Simulation summary

Q: What does DFT-HSE06 give for B2CCoRhY in No. 119 (remark: doubtful: it includes the strain energy of another functional's geometry)?
A: The formation energy referenced to the I4/mmm phases of YRh2B2C and YCo2B2C is 4.264 meV per atom.